Computed values

WC predicts that Cu3AsSe4 in I-42m, #121 has a density of states N(E) averaged over approximately E_F ± 0.2 eV of 0.303 states/eV per atom.